| formula | case | functional | remark | result |
|---|---|---|---|---|
| Ir(111) with one fcc-bound O atom per four top-layer Ir atoms (2×2 periodicity) | C atom (bonded to H and 2 C, and to Ir of the surface) of intact adsorbed (1,3-cyclohexadiene)(methylcyclopentadienyl)iridium, coverage 0.98 per nm² | RPBE ΔSCF on r2SCAN+rVV10 geometries | its lab check passed, but had no case like this; partly dissociated, with a bond stretched by over 18%; a bond of the surface opens | BE(C 1s) relative to the Fermi edge with single-line experimental calibration 283.35 eV |
| hydroxylated wurtzite ZnO(0001) (5.6 bridging OH/nm²) | C atom (in C4H13N2Si; bonded to 3 H and N; one of 4 alike) of the adsorbed product of the step O-H* + SiH(NMe2)3 → O-SiH(NMe2)2* + HNMe2, coverage 0.92 per nm² | HSE06 ΔSCF on r2SCAN+rVV10 geometries | its lab check passed, but had no case like this; the slab has an unscreened polarization field; the slab's own field lowers the top's lines by roughly 0.2 eV against the substrate's; the product may have lower forms | C 1s core ionization energy (relative to the vacuum level of the surface with no adsorbate, calibrated using one experimental peak) 289.59 eV |
| In0.5Ga0.5As(110) (clean surface) | C atom (bonded to 3 H and C; one of 2 alike) of intact adsorbed iPrOH, coverage 0.69 per nm² | PBEsol ΔSCF on r2SCAN+rVV10 geometries | its lab check passed, but had no case like this; the alloy is an ordered stand-in | C 1s core ionization energy (relative to the vacuum level of the surface with no adsorbate, calibrated using one experimental peak) 290.11 eV |
| bare, unpassivated (001) surface of the monoclinic polymorph of HfO2 | C atom (in C4H10AlO; bonded to H, O and 2 C) of reacted AlMe2(OiPr) (split into C4H10AlO (on Hf and O) and CH3 (on Hf)), coverage 0.95 per nm² | PBEsol ΔSCF on r2SCAN+rVV10 geometries | its lab check passed, but had no case like this; the surface is metastable, as it has a lower form; other products may be lower | C 1s core ionization energy (relative to the vacuum level of the surface with no adsorbate, calibrated using one experimental peak) 291.97 eV |
| pristine Co(0001) | C atom (bonded to 3 H and Al) of intact adsorbed AlMe2Cl, coverage 1.19 per nm² | RPBE ΔSCF on r2SCAN+rVV10 geometries | its lab check passed, but had no case like this; partly dissociated, with a bond stretched by over 18%; at best metastable, as a reacted form is lower; the hole is probably overscreened in this small cell | BE(C 1s) relative to the Fermi edge with single-line experimental calibration 283.61 eV |
| pristine Cu(111) | C atom (bonded to H, 2 C and Sc; one of 10 alike) of intact adsorbed ScCp3, coverage 1.14 per nm² | PBEsol ΔSCF on r2SCAN+rVV10 geometries | its lab check passed, but had no case like this; partly dissociated, with a bond stretched by over 18%; a charge-transfer final state, so the main line may lie higher | BE(C 1s) relative to the Fermi edge with single-line experimental calibration 284.83 eV |
| pristine Rh(111) | C atom (in C2H4; bonded to 2 H and C, and to Rh of the surface; one of 2 alike) of the adsorbed product of the step Et* → CH2=CH2* + H* (earlier: Et is adsorbed alone), coverage 1.01 per nm² | PBEsol ΔSCF on r2SCAN+rVV10 geometries | the product may have lower forms | BE(C 1s) relative to the Fermi edge with single-line experimental calibration 283.77 eV |
| Si(100)-(2×1), with one H on each dimer atom | C atom (in C5H7NiO2; bonded to O and 2 C; one of 2 alike) of the adsorbed product of the step Si-H* + Ni(acac)2 → Si-Ni(acac)* + Hacac, coverage 0.85 per nm² | r2SCAN ΔSCF on r2SCAN+rVV10 geometries | its lab check passed, but had no case like this; the product may have lower forms; less sure, as electrons probably drifted into a level that the hole pulls down | C 1s core ionization energy (relative to the vacuum level of the surface with no adsorbate, calibrated using one experimental peak) 290.75 eV |
| bare Ta(110) | C atom (in C5MoO5; bonded to O and Mo, and to 3 Ta of the surface; one of 3 alike) of the adsorbed product of the step Mo(CO)6 → Mo(CO)5* + CO*, coverage 0.81 per nm² | RPBE ΔSCF on r2SCAN+rVV10 geometries | its lab check passed, but had no case like this; the product may have lower forms | BE(C 1s) relative to the Fermi edge with single-line experimental calibration 284.41 eV |
| hydroxylated α-cristobalite SiO2(101) (single silanols, 4.9 OH/nm²) | C atom (bonded to 3 H and C; one of 3 alike) of intact adsorbed Y(EtCp)3, coverage 0.61 per nm² | r2SCAN ΔSCF on r2SCAN+rVV10 geometries | its lab check passed, but had no case like this | C 1s core ionization energy (relative to the vacuum level of the surface with no adsorbate, calibrated using one experimental peak) 289.89 eV |
| amorphous Al2O3 surface at a coverage of 7.2 OH per nm² | C atom (in C16H41N4Ta; bonded to N and 3 C) of reacted Ta(NtBu)(NEt2)3 (turned into C16H41N4Ta (with H2 from the slab, on O)), coverage 0.45 per nm² | HSE06 ΔSCF on r2SCAN+rVV10 geometries | its lab check passed, but had no case like this; one small patch, and a learned potential made the glass; the surface is metastable, as it has a lower form; other products may be lower | C 1s core ionization energy (relative to the vacuum level of the surface with no adsorbate, calibrated using one experimental peak) 290.87 eV |
| bare (0001) β-Si3N4 | C atom (in C8H21N2Si; bonded to 3 H and C; one of 4 alike) of reacted SiH2(NEt2)2 (split into C8H21N2Si (on N and Si) and H (on Si)), coverage 0.67 per nm² | PBEsol ΔSCF on r2SCAN+rVV10 geometries | its lab check passed, but had no case like this; the surface is metastable, as it has a lower form; other products may be lower | C 1s core ionization energy (relative to the vacuum level of the surface with no adsorbate, calibrated using one experimental peak) 290.84 eV |
| pristine W(110) | C atom (bonded to 2 F and C, and to W of the surface; one of 2 alike) of intact adsorbed hexafluorobutadiene, coverage 0.88 per nm² | PBEsol ΔSCF on r2SCAN+rVV10 geometries | its lab check passed, but had no case like this; at best metastable, as a reacted form is lower | BE(C 1s) relative to the Fermi edge with single-line experimental calibration 287.47 eV |
| bare C54-TiSi2(001) | C atom (bonded to 2 F and 2 C; one of 4 alike) of intact adsorbed octafluorocyclobutane, coverage 0.64 per nm² | RPBE ΔSCF on r2SCAN+rVV10 geometries | its lab check passed, but had no case like this; the thin slab distorts; the surface is metastable, as it has a lower form; at best metastable, as a reacted form is lower | BE(C 1s) relative to the Fermi edge with single-line experimental calibration 290.54 eV |
| clean hexagonal 4H-SiC(11-20) | C atom (in C2H5S; bonded to 3 H and C) of reacted EtSH (split into C2H5S (on Si) and H (on C)), coverage 0.93 per nm² | HSE06 ΔSCF on r2SCAN+rVV10 geometries | its lab check passed, but had no case like this; other products may be lower | C 1s core ionization energy (relative to the vacuum level of the surface with no adsorbate, calibrated using one experimental peak) 289.83 eV; C 1s binding energy shift relative to the substrate peak 1.94 eV |
| bare NiSi(010), in the setting Pnma, whose b is the shortest axis | C atom (in C2H6Pt; bonded to 3 H and Pt) of reacted Pt(MeCp)Me3 (split into C2H6Pt (on Ni and Si), C6H7 (on Ni and Si) and CH3 (on Si)), coverage 0.89 per nm² | RPBE ΔSCF on r2SCAN+rVV10 geometries | its lab check passed, but had no case like this; the thin slab distorts; the surface is metastable, as it has a lower form; other products may be lower | BE(C 1s) relative to the Fermi edge with single-line experimental calibration 283.48 eV |
| TiN(100) (clean surface) | C atom (bonded to H and 2 C, and to Ti of the surface) of intact adsorbed MgCp2, coverage 0.86 per nm² | PBEsol ΔSCF on r2SCAN+rVV10 geometries | its lab check passed, but had no case like this; partly dissociated, with a bond stretched by over 18% | BE(C 1s) relative to the Fermi edge with single-line experimental calibration 284.79 eV |
| hydroxylated hexagonal La2O3(0001) (10.0 OH/nm²) | C atom (in C7H12NOZr; bonded to H, 2 C and Zr; one of 5 alike) of the adsorbed product of the step O-Zr(C5H5)(NMe2)2* + H2O → O-Zr(C5H5)(NMe2)(OH)* + HNMe2 (earlier: ZrCp(NMe2)3 binds at O-H and loses NMe2 as HNMe2), coverage 0.83 per nm² | HSE06 ΔSCF on r2SCAN+rVV10 geometries | its lab check passed, but had no case like this; one of several forms of this termination; the surface is metastable, as it has a lower form; the product may have lower forms; a little less sure, as it converged slowly | C 1s core ionization energy (relative to the vacuum level of the surface with no adsorbate, calibrated using one experimental peak) 288.21 eV |
| pristine Mo(110) | C atom (bonded to 3 H and C; one of 4 alike) of intact adsorbed Zr(NEtMe)4, coverage 0.65 per nm² | RPBE ΔSCF on r2SCAN+rVV10 geometries | its lab check passed, but had no case like this; a charge-transfer final state, so the main line may lie higher | BE(C 1s) relative to the Fermi edge with single-line experimental calibration 285.42 eV |
| hydroxylated rutile SnO2(110) with 4.7 terminal and 4.7 bridging OH per nm² | C atom (in C2H8NOSn; bonded to 3 H and N; one of 2 alike) of the adsorbed product of the step (O)2Sn(NMe2)2* + H2O → (O)2Sn(NMe2)(OH)* + HNMe2 (earlier: Sn(NMe2)4 binds at O-H and loses NMe2 as HNMe2, then the grafted group loses NMe2 as HNMe2 to another O-H), coverage 0.78 per nm² | PBEsol ΔSCF on r2SCAN+rVV10 geometries | its lab check passed, but had no case like this; one NMe2 had taken a further hydrogen beforehand, which the equation doesn't show; the product may have lower forms | C 1s core ionization energy (relative to the vacuum level of the surface with no adsorbate, calibrated using one experimental peak) 291.16 eV |
| Pt(111) with one fcc-bound O atom per four top-layer Pt atoms (2×2 periodicity) | C atom (in C5H4N; bonded to H and 2 C; 3.7 Å above the adsorbate-free surface's top heavy atom) of reacted pyridine (split into C5H4N (on O and Pt) and H (on Pt)), coverage 0.94 per nm² | RPBE ΔSCF on r2SCAN+rVV10 geometries | its lab check passed, but had no case like this; other products may be lower | BE(C 1s) relative to the Fermi edge with single-line experimental calibration 284.28 eV |
| Ru(0001)-(2×2) with 0.25 ML of O in hcp sites | C atom (bonded to 3 C and Hf; one of 2 alike) of intact adsorbed Hf(MeCp)2Me(OMe), coverage 0.57 per nm² | r2SCAN ΔSCF on r2SCAN+rVV10 geometries | its lab check passed, but had no case like this; at best metastable, as a reacted form is lower | BE(C 1s) relative to the Fermi edge with single-line experimental calibration 284.67 eV |
| monoclinic HfO2(001) between Ti3AlC(001) electrodes | C atom (bonded to 5 Ti at 2.02 to 2.12 Å and 1 La at 2.60 Å; bonded to the added La; 2.1 Å into the electrode from the electrode's outer plane) at La on Ti's site (0.5 Å outside the electrode's outer plane) in a stack | r2SCAN ΔSCF | atoms' shifts narrowly missed their lab check; one small model of the interface; atoms move off their sites; the stack's own moments are left out | C 1s CEBE (zero at E_F, scale calibrated to one measured line) 281.79 eV; C 1s BE shift vs. the mean BE inside the defect-free electrode -0.19 eV |
| bare Al(111) | C atom (in C12H10Co2O6; bonded to O and Co; one of 4 alike) of reacted dicobalt hexacarbonyl tert-butylacetylene (rearranged), coverage 0.91 per nm² | PBEsol ΔSCF on r2SCAN+rVV10 geometries | its lab check passed, but had no case like this; other products may be lower | BE(C 1s) relative to the Fermi edge with single-line experimental calibration 286.52 eV |